tetragonal Li2Cd3SiAs4 [I-42m] was studied in DFT-r2SCAN, where its ρ_calc equals 5.07 g cm⁻³, its energy relative to the most stable decomposition products equals 17 meV per atom and its cohesive energy equals 2.67 eV per atom.

Within DFT-PBEsol, orthorhombic BaIr2H7 [Cmmm] is found to have an E_form of -0.29 eV per atom.

Within PBE0, tetragonal V2O5 [P4/n] is found to have a computed electronic band gap of 3.17 eV. In the lab, V2O5 (Pmmn) shows a band gap of 2.1 eV.

Within DFT-r2SCAN, Sc2ZrS4 [C2/m] is found to have a ⟨σ_abs⟩/V over the 700–1350 nm band for a small sphere in H₂O of 22.6 μm² per μm³ and a ⟨σ_abs⟩/V over the 400–700 nm band for a small sphere in H₂O of 12.9 μm² per μm³.

Within DFT-r2SCAN, KPt2N [P4/mmm] is found to have a cell volume per atom of 21.5 A^3/atom.

Within r2SCAN+rVV10, rhombohedral Na2PtCl6 [R-3] is found to have a magnetic moment per atom of 0.00 μB per atom.

Within DFT-HSE06, triclinic RbSiHF6 [P1] is found to have a computed electronic band gap of 9.32 eV.

natrite (Na2CO3) was studied in DFT-r2SCAN, where its electronic part of the relative permittivity (ε_el) equals 2.27, its frequency of the lowest-lying optical mode equals -56 cm⁻¹ and its highest zone-centre phonon wavenumber with the longitudinal-optical (LO) correction equals 1569 cm⁻¹.

orthorhombic ZnSb2O3Cl2 [Pnma] was studied in r2SCAN+rVV10, where its computed smallest valence-to-conduction band separation at the same k-point equals 4.28 eV and its computed E_g^SOC equals 4.20 eV.

Within r2SCAN+rVV10, triclinic AgIn2Te3I [P1] is found to have a magnetic moment per atom of 0.00 μB per atom.

NbO2Cl [P21/m] was studied in optB86b-vdW, where its computed smallest valence-to-conduction band separation at the same k-point equals 2.23 eV.

Within DFT-r2SCAN, tetragonal CoNiBe3 [P4/mmm] is found to have an E_form of -0.31 eV per atom.

rhombohedral LiMn2FeO6 [R3] was studied in DFT-HSE06, where its E_form equals -1.72 eV per atom.

NaGa5Ti2O12 [Pbam] was studied in DFT-r2SCAN (remark: without LO-TO splitting), where its highest Γ-point phonon frequency equals 878 cm⁻¹.

Within DFT-r2SCAN, PbYO2Cl [I4mm] (remark: without LO-TO splitting) is found to have a highest Γ-point phonon frequency of 494 cm⁻¹.

orthorhombic TlIn3Br4 [Pmmn] was studied in DD-RSH-CAM with spin-orbit coupling, where its offset of the lowest direct gap above the band gap calculated with DD-RSH-CAM equals 0.25 eV.

LiSe [P63/mmc] was studied in DFT-r2SCAN, where its ρ_calc equals 3.69 g cm⁻³, its cohesive energy equals 3.04 eV per atom and its DOS(E_F) equals 0.332 per eV per atom.

Within DFT-r2SCAN, tetragonal RbRhP [P4/nmm] is found to have a smallest principal value of the phonon-limited resistivity tensor at room temperature of 16.34 μΩ·cm, a resistivity anisotropy ρ_max/ρ_min of 16.66, a r2SCAN electron-phonon resistivity at 77 K in the Ziman approximation of 3.12 μΩ·cm, a phonon-limited (1/ρ)(dρ/dT) at room temperature from r2SCAN of 0.384 % per K, a Drude relaxation time at room temperature (r2SCAN) of 21.8 fs and a ħω_p (r²SCAN) of 3.07 eV.

Within DFT-r2SCAN, dolomite-type BaTi(BO3)2 is found to have a magnetic moment per atom of 0.00 μB per atom.

Within DFT-r2SCAN, LiAs2PO7 [P21] is found to have an energy relative to the most stable decomposition products of 44 meV per atom.

tetragonal BaCdSb2 [I4/mmm] was studied in r2SCAN+rVV10, where its E_form equals -0.76 eV per atom.

rhombohedral LiAsCl6 [R-3] was studied in DFT (LDA), where its inverse absorption coefficient α⁻¹ at 30.4 nm from time-dependent density functional theory equals 263.2 nm, its inverse absorption coefficient α⁻¹ at 58.4 nm from time-dependent density functional theory equals 10.1 nm, its reflectivity at 30.4 nm (TDDFT) equals 0.32 %, its reflectivity at 58.4 nm (TDDFT) equals 11.9 % and its ratio of the absorption depth at 30.4 nm to that at 58.4 nm equals 26.2.

cubic ZrC was studied in DFT-r2SCAN, where its ρ_calc equals 6.55 g cm⁻³, its cohesive energy equals 7.65 eV per atom and its DOS(E_F) equals 0.13 per eV per atom. Experimentally, ZrC (Fm-3m) has a density of 6.56 g/cm³ (cubic, theoretical) and a cohesive energy of 7.79 eV per atom (NaCl type).

monoclinic PbO [C2/c] was studied in DD-r2SCANH with spin-orbit coupling, where its computed electronic band gap equals 3.13 eV. When PbO (α, P4/nmm) is measured, the band gap is 1.96 eV (direct).